| Crystal | System | Theory | Remark | Result |
|---|---|---|---|---|
| bare TiN (100) substrate | surface Ti atom (bonded to 5 N, and to O of the adsorbate; 0.1 Å below the adsorbate-free surface's top heavy atom; one of 3 alike) beside intact adsorbed Si(nPr)(OMe)3, adsorbate coverage of 0.56 per nm² | RPBE ΔSCF on r2SCAN+rVV10 geometries | its lab check passed, but had no case like this; its calibration, in a metal, may not carry over | Ti 2p3/2 BE (vs. E<sub>F</sub>, one-point calibration to experiment) 454.89 eV |
| uncovered (0001) face of titanium | surface Ti atom (bonded to 9 Ti, and to N of the adsorbate; level with the adsorbate-free surface's top heavy atom) beside the adsorbed product of the step N2H4 → NHNH2* + H* (N2H4 dissociates at a bond to H), adsorbate coverage of 0.84 per nm² | RPBE ΔSCF on r2SCAN+rVV10 geometries | its lab check passed, but had no case like this; the product may have lower forms | Ti 2p3/2 BE (vs. E<sub>F</sub>, one-point calibration to experiment) 453.78 eV; binding energy offset of the titanium 2p3/2 photoemission peak from the substrate's own peak 0.04 eV |